DFT results

AlNaGe (P4/nmm, No. 129) by vdW-DF-cx => longitudinal sound velocity 4.64 km/s, S-wave velocity VS 2.69 km/s, Debye temp. 319 K